DFT results

Within r2SCAN, hexagonal Re (space group P6₃/mmc, hexagonal) (under (0001)[2-1-10] shear, all other stress components relaxed) (remark: in r2SCAN the structure is unstable, or nearly so, even before it's strained) is found to have a distance between the Re-Re neighbours that the load stretches most (at 13% shear strain) of 2.914 Å, a distance between the Re-Re neighbours that the load stretches most (at 14% shear strain) of 2.929 Å and a distance between the Re-Re neighbours that the load stretches most (at 17.5% shear strain) of 2.986 Å.